compound & space group & case & method & remark & result & experiment \\
\hline
TiO2 & Pna21 & +2% uniaxial strain along [010], other dimensions held & r²SCAN & without LO-TO splitting & highest optical phonon frequency at Γ 980 cm^-1 & unstrained TiO2 (rutile, P42/mnm): highest zone-centre phonon = 826 cm⁻¹ (B2g, highest Raman-active mode) \\
Lu2SiO5 & C2/c & - & HSE & - & computed minimum vertical band gap 6.452 eV & Lu2SiO5 (monoclinic C2/c): optical gap = 6.19 eV (single crystal, 298 K, Ce-doped, (31-1) plate, linear extrapolation of absorption edge, optical transmission) \\